Compound, Symmetry, Case, Theory, Remark, Result
Rb₂KTeH, P4/mmm, "neutral Te vacancy (V_{Te}), 40-atom cell", vdW-DF-cx, -, calculated largest Eg near the Fermi energy 1.987 eV; calculated energy separation between the highest filled and lowest empty states 0.136 eV
Ag₄Hg₃Sn₂Se₉, P1, -, HSE06 hybrid DFT, -, calculated largest Eg near the Fermi energy 0.207 eV; calculated energy separation between the highest filled and lowest empty states 0.207 eV
ScBr₃, -, "Te dopant on a Br site (Te_{Br}) in a sheet, 1 in 24", DFT (PBEsol), -, calculated largest Eg near the Fermi energy 1.517 eV; calculated energy separation between the highest filled and lowest empty states 0.600 eV
Pb₄SSe₃, P4/mmm, "neutral interstitial Se (Seᵢ), 32-atom cell", HSE06 hybrid DFT, -, calculated largest Eg near the Fermi energy 0.742 eV; calculated energy separation between the highest filled and lowest empty states 0.742 eV
Mg3CdO4, Pmn21, -, HSE06 hybrid DFT, -, calculated largest Eg near the Fermi energy 3.742 eV; calculated energy separation between the highest filled and lowest empty states 3.742 eV
Y₂CrMnO₆, P2₁/c, "neutral antisite Cr on the Y sublattice (Cr_{Y}), 40-atom cell", HSE06 hybrid DFT, not the ground state, calculated largest Eg near the Fermi energy 2.187 eV; calculated energy separation between the highest filled and lowest empty states 2.187 eV; net spin magnetic moment per cell 31 Bohr magnetons; max. atomic spin moment ms 3.487 Bohr magnetons
KCuTe, P-6m2, "neutral interstitial K (Kᵢ), 24-atom cell", HSE06 hybrid DFT, -, calculated largest Eg near the Fermi energy 1.099 eV; calculated energy separation between the highest filled and lowest empty states 0.000 eV
BaAl₄O₇, C2/c, "Zn dopant on an Al site (Zn_{Al}) (site 2 of 2), 1 in 8", PBE0-1/3, -, calculated largest Eg near the Fermi energy 4.335 eV; calculated energy separation between the highest filled and lowest empty states 0.000 eV; net spin magnetic moment per cell 1 Bohr magnetons; max. atomic spin moment ms 0.252 Bohr magnetons
Al₂AsSb, I-42d, "Ga dopant on an Al site (Ga_{Al}), 1 in 20", HISS, -, calculated largest Eg near the Fermi energy 2.094 eV; calculated energy separation between the highest filled and lowest empty states 2.094 eV
NaAlSe₂, I-42d, "P dopant on a Se site (P_{Se}), 1 in 16", M11, doubtful, calculated largest Eg near the Fermi energy 6.248 eV
Pb₂AuI₇, P-1, "neutral interstitial I (Iᵢ), 30-atom cell", HSE06 hybrid DFT, doubtful, calculated largest Eg near the Fermi energy 0.674 eV
LiInW₂O₈, C2/c, -, HSE06 hybrid DFT, -, calculated largest Eg near the Fermi energy 4.619 eV; calculated energy separation between the highest filled and lowest empty states 4.619 eV
Ba2LaRuO6, P-1, "Co substituting for Ru, 1 in 4", r2SCAN+rVV10, not the ground state, calculated largest Eg near the Fermi energy 0.464 eV; calculated energy separation between the highest filled and lowest empty states 0.165 eV
Y2C3N6, C2/m, -, HSE06 hybrid DFT, -, calculated largest Eg near the Fermi energy 3.618 eV; calculated energy separation between the highest filled and lowest empty states 3.618 eV
Zn₈AgSe₉, R3m, far pair, HSE06 hybrid DFT, -, calculated largest Eg near the Fermi energy 2.115 eV; calculated energy separation between the highest filled and lowest empty states 0.000 eV
In₈TeS₂Se₅, -, two-dimensional crystal, HISS, -, calculated largest Eg near the Fermi energy 2.593 eV; calculated energy separation between the highest filled and lowest empty states 2.593 eV
La₂CdZnAs₂O₂, P-4m2, "neutral La vacancy (V_{La}), 32-atom cell", HSE06 hybrid DFT, -, calculated largest Eg near the Fermi energy 1.631 eV; calculated energy separation between the highest filled and lowest empty states 0.000 eV
MgCdSe₂, Pmc2₁, "Zn dopant on a Cd site (Zn_{Cd}), 1 in 8", r2SCAN+rVV10, -, calculated largest Eg near the Fermi energy 2.116 eV; calculated energy separation between the highest filled and lowest empty states 2.116 eV
In₃GaSe₂S₂, Pm, "neutral antisite In on the Ga sublattice (In_{Ga}) (next to 1 In and 3 S), 32-atom cell", r2SCANh, -, calculated largest Eg near the Fermi energy 1.600 eV; calculated energy separation between the highest filled and lowest empty states 1.600 eV
K₂SnTeO₆, R3, -, HSE06 hybrid DFT, -, calculated largest Eg near the Fermi energy 4.440 eV; calculated energy separation between the highest filled and lowest empty states 4.440 eV
LiLuS₂, R-3m, -, DFT (PBEsol), -, calculated largest Eg near the Fermi energy 1.741 eV; calculated energy separation between the highest filled and lowest empty states 1.741 eV
PdGeS₃, -, two-dimensional crystal, MGGAC, doubtful: this method may have relaxed the cell to another structure than the given one, calculated largest Eg near the Fermi energy 2.120 eV; calculated energy separation between the highest filled and lowest empty states 2.120 eV
H6NC2OCl, P21/m, -, DD-r2SCANH, -, calculated largest Eg near the Fermi energy 8.129 eV; calculated energy separation between the highest filled and lowest empty states 8.129 eV
CaAlAsO, P6₃mc, "neutral Ar at an interstitial site (Arᵢ), 32-atom cell", B1WC, -, calculated largest Eg near the Fermi energy 2.775 eV; calculated energy separation between the highest filled and lowest empty states 2.775 eV